First-principles data

Calculations on niobium carbide (100) (Fm$\bar{3}$m) on lithium oxide (111) (Fm$\bar{3}$m) with r2SCAN+rVV10 with HSE06 band edges (remark: this method failed a lab check: a barrier's change between two metals on one substrate) yield an electron barrier of 3.81 eV and a hole barrier of 2.86 eV.